Computed values

Ag$_2$CdSeSiTe$_3$ (Cm) | PET-OMat-S+D3(BJ) (machine-learned potential) | lowest optical phonon frequency at Γ (imaginary shown as negative): 15.77 cm⁻¹
Cd$_2$SeTe$_2$Zn (Cmc2$_1$) | DFT (PBEsol) | lowest optical phonon frequency at Γ (imaginary shown as negative): 32.07 cm⁻¹
Ge$_2$Ni$_2$Sc (I4/mmm) | DFT (PBEsol) | lowest optical phonon frequency at Γ (imaginary shown as negative): 99.78 cm⁻¹
ordered In$_{0.2}$Ga$_{0.8}$As$_{0.2}$Sb$_{0.8}$ (R3m) | DFT (PBEsol) | lowest optical phonon frequency at Γ (imaginary shown as negative): 28.28 cm⁻¹
Ni$_2$Te$_3$V (P2$_1$/m) | rVV10 | lowest optical phonon frequency at Γ (imaginary shown as negative): 53.37 cm⁻¹
Ca$_2$CuGe$_2$ (C2/m) | PET-OMAD-S (machine-learned potential) | lowest optical phonon frequency at Γ (imaginary shown as negative): 83.01 cm⁻¹
Rb2AsOF5 (I4mm) | SevenNet-0 (machine-learned potential) | lowest optical phonon frequency at Γ (imaginary shown as negative): 17.42 cm⁻¹
Al$_4$Co$_2$PtRu (R$\bar{3}$m) | DFT (r2SCAN) | lowest optical phonon frequency at Γ (imaginary shown as negative): 120.4 cm⁻¹